First-principles data

compound  symmetry  functional  theoretical band gap [eV]
Sr3PdAg2  Pnma, #62  r2SCAN  0.0
ZnCrO3  C2/c  HSE06  1.7